Calculated properties

crystal; case; functional; remark; shortest O(adsorbate)-W(surface) bond length [Å]
RuO4 on clean W(110); non-dissociative adsorption, θ = 0.88 nm⁻²; rev-vdW-DF2; "partly dissociated, with a bond stretched by over 18%; at best metastable, as a reacted form is lower in r2SCAN+rVV10"; 2.08